We ran r2SCAN meta-GGA on a (100)-oriented BeCd2SeTe2 surface (space group Imm2) (8.4 Å film) and found that its ionization energy is 5.45 eV.